Relaxed structures from a DFT study of an O vacancy near the interface of amorphous HfO2 on amorphous In2O3

They can include metastable forms and reference structures, such as a clean host or a free molecule. Learned potentials proposed many of the starting structures, and made any amorphous part.

A periodic cell (Hf40In52O157), relaxed in HSE06:
249
Lattice="11 0 0 0 11 0 0 0 26.2338" pbc="T T T"
O 10.884 9.518 0.04
Hf 5.474 5.593 0.323
O 9.506 7.218 0.33
Hf 7.706 8.176 0.257
O 5.801 9.519 0.267
O 10.984 4.549 0.372
In 9.829 0.254 0.648
O 1.053 0.874 0.571
O 3.795 6.552 0.578
O 7.733 0.862 0.736
In 1.731 5.723 0.718
O 2.704 3.712 0.998
O 2.774 9.736 1.123
In 5.724 0.407 1.39
In 0.746 2.917 1.412
In 4.303 8.377 1.48
O 3.776 1.331 1.6
O 6.421 7.254 1.647
O 8.646 9.375 1.71
O 9.889 1.984 1.916
In 7.943 2.922 2.033
In 10.698 8.379 1.955
O 5.557 4.705 2.092
O 1.471 7.292 2.16
In 2.117 0.195 2.469
O 6.11 2.099 2.606
In 4.191 3.164 2.664
O 0.969 4.765 2.839
O 8.282 4.807 2.932
O 0.232 10.186 3.095
O 5.646 10.27 3.21
O 1.334 1.986 3.292
In 6.572 5.989 3.423
In 7.474 9.282 3.378
O 4.212 7.692 3.467
In 10.152 5.372 3.612
O 10.027 7.466 3.77
In 2.387 6.563 3.851
In 10.264 1.522 3.955
O 8.24 2.128 4.098
O 3.466 4.643 4.132
In 6.307 1.056 4.542
O 7.195 7.635 4.488
O 2.671 10.619 4.513
O 4.291 2.168 4.589
In 1.596 3.668 4.613
O 10.454 3.497 4.799
O 7.911 10.564 4.913
In 4.257 9.171 4.976
In 0.811 9.654 5.076
O 6.396 5.104 5.386
O 2.266 8.118 5.387
O 1.261 5.645 5.536
In 8.261 3.637 5.558
O 10.678 0.494 5.682
O 9.201 5.507 5.664
In 8.963 7.532 5.662
In 4.771 3.834 5.785
In 3.185 0.981 6.089
O 5.088 10.927 6.067
O 6.638 2.488 6.189
O 1.775 2.589 6.397
O 10.359 8.917 6.462
In 8.973 10.558 6.654
O 4.716 8.14 6.772
In 10.769 4.891 6.934
In 2.582 6.763 7.021
In 6 6.434 7.123
O 4.163 5.339 7.165
O 7.628 7.874 7.237
O 4.191 2.453 7.413
O 9.642 3.078 7.411
In 0.318 1.556 7.508
O 1.861 10.926 7.559
In 5.946 1.362 7.772
O 7.396 10.807 8.014
O 1.556 4.997 8.097
In 5.83 9.312 8.22
O 10.08 6.381 8.264
O 10.109 0.067 8.399
O 7.33 5.06 8.548
In 2.926 3.592 8.556
O 1.641 7.677 8.594
In 0.335 9.26 8.579
O 4.624 0.004 8.915
In 8.285 7.042 9.082
O 5.963 7.425 9.157
O 1.487 2.135 9.343
In 8.703 3.414 9.306
O 6.61 2.321 9.533
In 2.621 0.319 9.569
In 0.651 6.006 9.661
O 9.546 8.812 9.708
O 10.439 4.289 10.008
In 8.576 10.723 10.018
O 4.081 4.186 10.113
In 6.068 4.44 10.104
O 1.369 9.921 10.408
O 6.556 9.857 10.397
O 9.321 1.7 10.619
In 5.559 0.725 10.766
In 0.335 2.782 11.077
O 7.952 7.177 11.177
In 5.745 7.889 11.218
O 3.595 1.078 11.302
O 7.845 4.15 11.252
O 3.61 7.352 11.309
O 0.448 7.087 11.395
O 1.717 4.627 11.473
O 5.774 5.777 11.748
In 9.652 8.224 11.797
In 1.997 8.519 11.802
In 3.69 5.322 11.908
O 8.838 10.166 12.17
O 6.703 1.077 12.378
In 8.248 2.465 12.365
O 0.932 1.497 12.716
In 7.731 5.705 12.71
In 0.275 5.394 12.814
O 10.253 3.607 12.859
In 3.039 2.157 13.014
O 4.439 3.634 13.108
O 5.807 8.692 13.17
O 0.178 8.993 13.218
O 9.564 6.669 13.349
In 10.398 10.915 13.314
O 3.034 8.999 13.546
In 6.999 10.416 13.693
O 9.257 1.55 13.99
O 7.226 3.458 14.069
O 1.674 3.795 14.195
O 4.083 6.008 14.181
O 0.94 6.326 14.545
O 3.603 0.931 14.584
Hf 0.162 2.58 14.582
O 6.865 5.955 14.565
Hf 5.435 4.298 14.749
Hf 4.495 8.038 14.669
In 2.165 10.348 14.8
Hf 10.516 7.777 14.966
O 8.93 9.045 15.006
O 0.465 0.482 15.1
Hf 2.493 5.424 15.489
Hf 8.039 2.328 15.593
O 9.71 3.637 15.643
O 1.072 8.767 15.768
O 3.664 3.81 15.94
O 6.036 8.255 15.91
O 3.788 9.721 16.081
Hf 4.829 0.615 16.203
O 5.979 2.481 16.15
O 9.373 6.482 16.271
O 3.277 7.16 16.266
Hf 7.224 6.831 16.402
O 9.132 0.923 16.535
O 0.929 2.405 16.573
Hf 8.295 10.074 16.613
O 5.773 5.319 16.654
Hf 9.434 4.736 17.312
O 1.756 5.034 17.338
O 6.306 10.678 17.252
Hf 2.315 8.542 17.359
O 10.207 9.792 17.35
Hf 0.1 0.712 17.458
O 8.042 3.266 17.465
O 3.661 1.184 17.62
Hf 2.568 3.107 17.64
O 7.971 8.378 17.752
O 1.657 10.442 17.862
Hf 6.256 4.01 18.009
O 7.68 5.64 18.234
O 0.714 7.476 18.157
O 4.428 3.417 18.55
O 10.646 4.447 18.796
O 8.316 10.525 18.86
O 1.506 1.661 18.965
Hf 10.082 8.568 18.957
O 10.094 1.547 19.061
Hf 6.514 9.729 19.057
O 3.237 9.03 19.203
Hf 2.925 0.142 19.404
Hf 1.242 5.816 19.369
O 5.87 7.872 19.414
O 2.15 3.885 19.618
O 3.17 6.265 19.589
O 4.992 10.842 19.816
O 9.051 7.184 19.96
Hf 0.255 2.92 20.144
O 6.14 4.499 20.063
Hf 7.154 6.426 20.238
O 10.479 9.926 20.335
Hf 8.916 0.615 20.448
Hf 4.108 3.663 20.522
O 7.207 1.823 20.638
O 0.467 7.482 20.617
Hf 4.033 7.662 20.55
O 3.656 1.705 20.819
O 7.113 10.221 21.075
O 0.316 4.93 21.165
O 1.947 10.718 21.22
O 8.43 5.137 21.324
O 9.609 2.477 21.351
Hf 5.635 0.777 21.542
O 5.487 6.658 21.541
Hf 0.858 9.094 21.811
Hf 7.443 3.503 21.872
Hf 9.898 6.536 21.876
O 1.115 2.47 21.988
O 3.216 4.714 21.966
O 7.805 7.582 22.042
O 5.379 2.866 22.144
O 2.771 8.045 22.074
O 9.281 0.125 22.399
O 10.009 8.518 22.683
O 4.266 10.918 22.722
Hf 2.504 1.079 22.815
Hf 8.019 9.559 22.896
Hf 1.335 4.454 23.003
O 6.458 4.791 23.225
O 0.668 6.467 23.176
Hf 10.245 1.763 23.285
Hf 6.486 6.812 23.424
O 6.774 0.318 23.53
O 8.228 2.766 23.522
Hf 4.431 4.411 23.631
O 6.141 8.837 23.652
O 0.834 0.563 23.781
O 3.013 2.825 23.82
O 9.241 6.263 23.946
O 1.144 9.007 23.887
O 10.772 3.639 23.971
O 4.575 6.443 24.047
Hf 2.602 7.3 24.073
O 2.519 5.223 24.46
Hf 5.021 10.311 24.56
Hf 10.45 7.874 24.744
O 8.554 9.009 24.819
O 3.15 0.466 24.866
O 3.495 8.945 24.928
O 9.392 1.111 25.026
Hf 7.456 1.748 25.114
In 9.419 4.678 25.292
O 4.962 3.936 25.537
O 6.886 6.582 25.457
O 5.489 1.161 25.583
O 1.229 7.284 25.635
Hf 1.781 10.145 25.573
In 3.557 2.277 25.888
O 7.894 3.544 26.171

A periodic cell (Hf80In104O315, charge +2), relaxed in HSE06:
499
Lattice="11 11 0 -11 11 0 0 0 26.2338" pbc="T T T"
O -0.151 9.499 0.005
O -0.126 20.498 0.026
Hf -3.314 8.132 0.209
Hf -5.355 5.448 0.335
O -1.503 7.166 0.262
Hf 7.728 8.119 0.266
O -5.228 9.439 0.298
O 5.783 9.461 0.298
O -1.467 18.174 0.321
O -0.037 4.553 0.416
O 0.011 15.527 0.396
Hf -5.416 16.508 0.372
In 1.788 5.663 0.517
O 3.88 6.444 0.541
In 1.83 16.642 0.53
O 3.932 17.403 0.469
In -1.192 11.231 0.643
O 1.019 11.84 0.582
O -9.965 11.851 0.584
In 9.809 11.226 0.666
O -3.285 11.846 0.746
O 7.711 11.891 0.756
O 2.691 3.671 0.994
O 2.705 14.652 0.997
O -8.254 9.719 1.096
O 2.717 9.68 1.114
In -6.834 8.257 1.328
In 0.739 2.899 1.427
In 4.241 8.308 1.369
In -5.295 11.328 1.414
In 5.714 11.344 1.415
In 0.743 13.89 1.439
O -4.439 7.071 1.583
O 6.524 7.12 1.64
O -7.229 12.291 1.625
O 3.763 12.266 1.61
O -2.361 9.34 1.658
O 8.645 9.361 1.692
O -1.111 1.966 1.943
In -0.285 8.302 1.87
O -1.124 12.951 1.944
In -0.225 19.282 1.895
O 1.458 7.152 2.049
In 7.914 13.842 2.04
O 1.6 18.206 2.03
In -3.076 13.859 2.061
O -5.399 15.594 2.135
O 5.558 15.593 2.125
In 2.09 11.148 2.461
In -8.901 11.152 2.465
O -4.88 12.994 2.651
O 6.093 13.014 2.658
In -6.772 14.066 2.711
In 4.186 14.057 2.703
O 0.95 4.673 2.909
O -2.69 15.735 2.935
O 1 15.728 2.916
O 0.216 10.108 3.054
O 0.256 21.088 3.052
O -2.799 4.668 3.163
O 1.318 1.924 3.311
O -6.702 7.494 3.338
O 4.197 7.581 3.344
In -3.512 9.258 3.325
O -5.367 10.214 3.275
O 5.647 10.199 3.25
O 1.331 12.937 3.305
In -4.655 6.028 3.438
In 7.489 9.218 3.363
In -4.394 16.892 3.448
In -0.86 5.339 3.591
In -0.845 16.293 3.641
In 2.377 6.43 3.736
O -0.992 7.424 3.703
O -0.898 18.4 3.734
In 2.362 17.407 3.77
In -0.733 1.491 3.996
In -0.746 12.473 3.973
O 3.5 4.502 4.147
O 8.237 12.993 4.094
O -2.775 13.076 4.167
O 3.485 15.508 4.168
O -3.858 7.631 4.44
O 7.223 7.558 4.456
O -8.31 10.551 4.513
O 2.655 10.558 4.513
In 1.611 3.574 4.631
In 6.329 11.945 4.588
In -4.657 11.972 4.618
O 4.331 13.016 4.649
O -6.622 13.015 4.68
In 1.58 14.589 4.668
In -6.757 9.036 4.823
In 4.219 9.058 4.838
O -0.552 14.421 4.833
O -0.58 3.452 4.906
O -3.083 10.477 4.93
In 0.779 9.56 5.012
O 7.911 10.445 4.959
In 0.811 20.555 5.017
O 2.235 8.028 5.242
O 2.27 19.01 5.235
In -2.884 3.733 5.266
O -4.679 5.079 5.378
O -4.561 15.976 5.425
O 1.308 5.57 5.512
In -2.094 7.524 5.576
In -2.707 14.567 5.649
O 1.291 16.57 5.578
In -2.01 18.501 5.619
O -0.265 0.443 5.696
O -1.797 5.511 5.682
O -0.298 11.45 5.699
O -1.767 16.471 5.691
In -6.191 14.704 5.843
In 4.765 14.713 5.82
O 5.103 10.689 6.118
In -7.781 11.857 6.147
In 3.22 11.859 6.121
O -5.92 10.663 6.169
O 6.674 13.46 6.194
O -4.307 13.35 6.335
O 1.842 2.517 6.403
O -0.676 8.865 6.431
O 1.842 13.523 6.436
O -0.61 19.861 6.44
O -6.384 7.906 6.63
O 4.646 7.918 6.615
In -2.014 10.54 6.661
In 9.036 10.521 6.662
In -0.207 4.771 6.822
In 2.646 6.692 6.894
In -0.212 15.932 7.014
In 2.614 17.71 6.971
O 4.177 5.21 7.186
In -5.021 6.327 7.17
In 6.031 6.323 7.162
O -3.424 7.828 7.159
O 7.622 7.834 7.167
O 4.162 16.186 7.237
In 0.344 12.585 7.536
O -6.793 13.337 7.508
O 4.223 13.314 7.461
O -1.336 14.095 7.463
In 0.384 1.536 7.57
O -9.064 10.89 7.641
O 1.877 10.876 7.59
O -1.115 3.088 7.709
In 5.778 9.308 7.859
In -5.324 9.358 7.854
In 6.05 12.383 7.859
O 7.435 10.769 8.032
In -5.012 12.371 8.011
O 1.534 4.96 8.082
O -3.586 10.74 8.085
O 1.584 15.99 8.147
O 1.544 7.648 8.357
O 10.172 11.036 8.398
O -0.865 11.089 8.387
O -0.902 17.375 8.357
O -1.186 5.941 8.478
In 0.44 9.36 8.5
In 2.979 14.581 8.539
In 2.964 3.603 8.579
O -3.82 5.148 8.634
O -3.676 16.056 8.594
O 1.694 18.658 8.552
In 0.425 20.259 8.608
O 4.727 10.878 8.923
In -2.823 7.186 9.068
O 5.988 7.583 9.076
O -5.053 7.709 9.109
O -6.256 10.917 9.078
In -2.69 18.146 9.07
O 1.554 2.12 9.394
In -1.964 3.964 9.401
O 1.561 13.103 9.38
In -2.208 14.506 9.388
In 0.638 6.135 9.504
O -1.36 8.754 9.593
In -8.262 11.322 9.635
In 2.724 11.295 9.554
O 6.512 13.236 9.678
In 0.735 17.038 9.735
O -1.393 19.825 9.697
O -4.482 13.293 9.8
In -2.347 10.766 9.963
In 8.684 10.785 9.982
O -0.441 15.282 9.996
O 4.097 4.352 10.081
O 4.039 15.092 10.204
In 6.051 15.268 10.171
In -4.902 15.434 10.188
O -9.561 9.939 10.433
O 1.461 9.86 10.352
O -0.255 4.494 10.517
O -1.6 1.814 10.627
O -1.742 12.739 10.602
O 6.764 9.883 10.711
In 5.652 11.629 10.8
O -4.295 10.029 10.857
In 0.379 2.591 11.131
In -5.398 7.865 11.137
In -5.415 11.814 11.082
O -3.074 4.223 11.247
O -3.055 7.337 11.184
In 5.795 7.923 11.152
In 0.511 13.911 11.155
O -3.016 18.198 11.169
O 3.679 7.367 11.281
O 3.693 11.858 11.329
O -3.107 15.17 11.298
O 3.55 18.349 11.283
O 0.67 7.019 11.362
O -7.388 12.169 11.391
O 0.468 18.148 11.455
O 1.682 15.782 11.551
O -5.234 5.777 11.675
In -1.148 8.17 11.654
O 5.836 5.835 11.759
In 2.107 8.554 11.814
In -1.306 19.23 11.813
O 2.021 4.168 11.905
In 1.996 19.568 11.878
In 3.776 5.363 11.961
O -1.852 10.175 12.005
In 3.671 16.336 11.955
O 9.033 10.235 12.063
In -2.68 13.47 12.404
In 8.3 13.505 12.393
O 6.756 12.09 12.462
In 0.302 5.255 12.627
In -3.31 5.821 12.668
O 0.938 1.416 12.826
O -4.216 11.974 12.842
O 1.201 12.749 12.792
In -3.243 16.75 12.772
O -0.727 14.657 12.859
O -0.734 3.521 12.962
In -3.739 9.939 12.951
In 3.272 13.027 12.951
In -8.041 13.419 13.022
In 0.252 16.518 13.011
O -5.176 8.515 13.149
O -6.376 14.633 13.124
O 4.422 14.667 13.13
O -1.392 6.654 13.221
O 5.833 8.692 13.159
O 0.192 8.91 13.222
In 7.223 10.228 13.28
O 0.217 20.033 13.324
In 10.414 10.924 13.431
O -1.476 17.768 13.422
O -7.865 9.1 13.53
O 3.084 9.011 13.571
In -0.792 10.708 13.716
O 9.201 12.495 14.046
O -1.672 12.589 14.028
O 7.164 14.417 14.106
O -3.653 14.593 14.073
O 4.067 6.012 14.171
O 4.045 17.08 14.2
O 1.506 15.137 14.308
O 1.665 3.732 14.437
O 0.953 6.257 14.435
Hf 0.252 13.642 14.529
O -4.124 5.951 14.551
O 3.686 11.92 14.622
O -7.39 12.08 14.561
O -4.226 17.034 14.604
Hf 0.105 2.575 14.672
Hf 4.546 8.054 14.688
O 8.78 9.347 14.707
O -2.266 9.451 14.716
In -8.771 10.481 14.742
Hf -6.523 8.098 14.752
In 2.228 10.372 14.833
Hf -5.515 15.319 14.777
Hf 5.412 15.326 14.793
O 0.837 17.572 14.756
Hf -0.388 7.62 14.851
O 0.529 11.492 15.098
O 0.474 0.519 15.232
O 6.879 11.34 15.181
Hf -0.506 19.072 15.163
Hf 2.519 5.399 15.49
Hf 2.441 16.542 15.547
Hf 7.917 13.213 15.601
Hf -2.855 13.48 15.606
O -1.354 3.599 15.659
O 1.04 8.731 15.709
O -1.225 14.729 15.673
O -4.862 8.33 15.841
O 6.151 8.418 15.838
O 1.225 19.938 15.77
O 3.601 14.882 15.928
O 3.707 3.83 15.99
O 3.826 9.709 16.086
O -7.158 9.834 16.066
O -4.954 13.514 16.098
O -1.645 6.478 16.158
Hf 4.944 11.612 16.216
Hf -6.263 11.751 16.204
O 5.892 13.616 16.245
O 3.308 7.175 16.256
O -1.745 17.604 16.298
O 3.331 18.254 16.335
Hf -3.776 6.827 16.382
Hf 8.097 10.102 16.528
O -1.904 11.941 16.484
O 0.966 13.411 16.53
Hf -3.842 17.864 16.467
Hf -2.702 10.091 16.646
O 9.111 11.861 16.634
O 0.828 2.441 16.718
O -5.257 5.384 16.655
O -5.259 16.351 16.724
O -0.934 20.431 16.962
O -4.664 10.761 17.075
Hf -1.596 4.704 17.286
O 1.754 5.068 17.335
Hf 2.305 8.547 17.323
O -0.799 9.834 17.314
Hf -1.558 15.847 17.322
Hf 0.125 11.752 17.445
O 1.738 16.069 17.378
Hf 2.281 19.589 17.418
Hf 0.044 0.736 17.457
O -2.982 3.241 17.482
O 6.248 10.707 17.51
O -2.929 14.352 17.474
O -7.478 12.2 17.597
Hf 2.58 14.133 17.624
Hf 2.53 3.145 17.682
O -2.914 8.356 17.674
O 3.723 12.202 17.659
O 7.835 8.401 17.766
O 1.675 10.474 17.766
O -9.536 10.401 18.047
Hf 6.238 15.023 17.983
O 0.696 7.477 18.109
Hf -4.743 15.031 18.052
O 0.684 18.508 18.13
O -3.318 5.653 18.195
O -3.336 16.668 18.281
O 4.402 14.494 18.543
O -6.567 14.369 18.578
O -0.375 4.467 18.784
O -2.778 10.583 18.814
O -0.374 15.482 18.807
Hf -0.921 8.545 18.906
O 8.494 10.386 18.858
O 1.497 12.668 18.94
Hf -1.046 19.641 18.867
O 1.487 1.704 19.029
Hf -4.592 9.841 19.02
O -0.922 12.561 19.037
O -0.932 1.572 19.088
Hf 6.591 9.667 19.148
O 3.153 9.027 19.16
O -7.672 9.134 19.181
Hf 1.224 5.838 19.359
O 5.832 7.842 19.374
O -5.088 7.952 19.364
Hf 2.956 11.15 19.353
Hf 1.229 16.84 19.371
Hf -8.14 11.205 19.459
O 3.144 17.351 19.528
O 2.135 3.923 19.632
O 3.154 6.275 19.594
O 2.141 14.9 19.624
O -6.016 11.026 19.75
O -1.946 7.184 19.932
O -1.975 18.248 19.943
O 4.962 10.663 19.956
Hf 0.249 13.932 20.133
O -4.889 15.52 20.087
O 6.158 15.481 20.055
Hf 0.214 2.952 20.162
Hf -3.842 6.435 20.192
O -0.564 9.933 20.27
Hf -3.862 17.435 20.258
O -0.509 20.921 20.31
Hf -2.104 11.635 20.42
Hf -6.959 7.703 20.506
Hf 4.014 7.706 20.508
Hf 8.938 11.599 20.475
Hf -6.915 14.693 20.542
Hf 4.109 14.655 20.514
O 0.458 7.496 20.575
O 7.203 12.793 20.632
O -3.803 12.856 20.643
O 0.466 18.445 20.623
O 3.697 12.69 20.763
O -7.401 12.747 20.882
O -3.95 10.245 21.041
O 7.197 10.237 21.09
O 0.289 4.941 21.168
O -9.083 10.742 21.247
O 1.926 10.751 21.191
O 0.296 15.912 21.18
O -2.585 5.149 21.298
O -1.398 13.476 21.345
O -2.565 16.141 21.297
O -1.424 2.489 21.38
O -5.515 6.666 21.444
O 5.46 6.704 21.521
Hf -5.383 11.825 21.559
Hf 5.63 11.765 21.553
Hf -1.114 6.542 21.848
Hf 0.84 9.125 21.756
Hf 7.438 14.504 21.846
Hf 0.829 20.087 21.764
Hf -3.56 14.525 21.882
Hf -1.096 17.528 21.86
O 1.073 2.489 22.019
O 3.186 4.728 21.998
O -3.216 7.596 22.007
O 2.751 8.095 22.029
O 1.111 13.469 21.971
O 3.202 15.708 21.955
O 2.774 19.086 22.016
O 5.371 13.857 22.143
O -3.204 18.571 22.061
O -5.633 13.887 22.157
O -1.744 11.127 22.367
O 9.319 11.124 22.425
O -1.004 8.529 22.637
O -6.751 10.92 22.714
O -0.997 19.507 22.67
O 4.253 10.948 22.755
Hf -8.519 12.097 22.835
Hf 2.474 12.073 22.809
Hf -3.003 9.561 22.862
Hf 8.044 9.556 22.924
Hf 1.308 4.462 23.015
Hf 1.331 15.434 22.997
O 0.685 6.491 23.141
O 0.704 17.474 23.149
O -4.567 4.803 23.179
O -4.565 15.82 23.205
Hf -0.775 1.793 23.322
Hf -0.782 12.763 23.281
Hf -4.571 6.824 23.353
Hf 6.416 6.844 23.406
O -4.25 11.338 23.522
O -2.789 13.78 23.535
O 8.196 13.794 23.542
O -4.88 8.849 23.627
O 6.137 8.868 23.645
O 6.779 11.333 23.551
Hf -6.582 15.416 23.647
Hf 4.423 15.4 23.611
O 1.133 9.042 23.831
O -10.18 11.608 23.848
O 0.807 11.578 23.783
O -7.999 13.836 23.84
O 2.992 13.821 23.805
O 1.137 20.033 23.844
O -1.728 6.263 23.905
O -1.694 17.235 23.946
O 4.512 17.455 23.881
O -0.251 3.67 24.007
O 4.507 6.458 23.964
Hf 2.58 7.327 24.001
O -0.226 14.623 23.981
Hf 2.594 18.311 23.996
O 2.471 5.234 24.515
Hf -5.998 10.308 24.543
O 2.502 16.216 24.49
Hf 5.004 10.314 24.564
Hf -0.56 7.89 24.685
Hf -0.534 18.857 24.719
O -2.459 8.999 24.774
O 8.563 8.981 24.826
O -7.517 8.929 24.925
O 3.486 8.933 24.924
O -7.851 11.462 24.863
O 3.119 11.454 24.88
O -1.64 12.105 25.024
O 9.355 12.142 25.063
Hf -3.565 12.749 25.125
Hf 7.421 12.769 25.115
In -1.6 4.738 25.329
In -1.566 15.668 25.319
O -4.128 6.567 25.361
O -4.131 17.572 25.415
Hf -9.255 10.155 25.539
O -6.014 14.903 25.53
O 4.991 14.87 25.491
O 1.235 7.342 25.59
Hf 1.75 10.123 25.559
O -5.518 12.114 25.616
O 5.476 12.121 25.613
O 1.253 18.303 25.599
In 3.555 13.25 25.883
In -7.438 13.258 25.901
O -3.186 3.637 26.221
O -3.129 14.557 26.196
